{"compound": "Ca2PtGaO6", "space_group": "No. 14", "method": "r2SCAN", "average interband ε₂ between 800 and 2500 nm": 1.4}
{"compound": "PuNbO6", "space_group": "No. 148", "method": "r2SCAN", "cell volume per atom [Å^3/atom]": 14}
{"compound": "Sr2MnGaSe5", "space_group": "No. 36", "method": "r2SCAN+rVV10", "average volume of strontium atoms by Bader partitioning [Å^3]": 18.9, "average volume of manganese atoms by Bader partitioning [Å^3]": 12.0, "average volume of gallium atoms by Bader partitioning [Å^3]": 13.9, "average volume of selenium atoms by Bader partitioning [Å^3]": 32.2}
{"compound": "ZnSiAsP", "space_group": "I212121", "method": "r2SCAN", "conduction-band effective mass [m₀]": 0.41}
{"compound": "CuMnSe2", "space_group": "No. 115", "method": "r2SCAN", "unscreened Drude plasma energy [eV]": 3.51, "lowest bare plasma energy over all polarisations [eV]": 3.24, "position of the lowest plasmon resonance [eV]": 1.68, "optical transparency window width ΔE above the plasmon [eV]": 0.61, "solar energy absorption of an opaque layer [%]": 59, "luminous transmittance of a 10 nm thick film [%]": 85}
{"compound": "4H-barium rhodate", "space_group": "No. 194", "method": "r2SCAN", "unscreened plasma frequency [eV]": 1.40, "rms electron group velocity at EF [×10⁵ m/s]": 1.47, "product of electrical resistivity ρ and carrier mean free path λ [×10⁻¹⁶ Ω m²]": 41.4, "min. plasma freq. [eV]": 1.10, "ħω_p (max) [eV]": 1.86, "resistivity scaling figure of merit ρλ for the best axis [×10⁻¹⁶ Ω m²]": 25.8}
{"compound": "KFeO2", "space_group": "Pbca", "method": "HSE06", "calculated Eg [eV]": 4.7}
{"compound": "ZnVP2O7", "space_group": "No. 2", "method": "r2SCAN+U", "elastic constant C11 [GPa]": 202, "elastic constant C12 [GPa]": 42.3, "elastic constant C13 [GPa]": 44.6, "elastic constant C22 [GPa]": 186, "elastic constant C23 [GPa]": 46.1, "elastic constant C33 [GPa]": 160}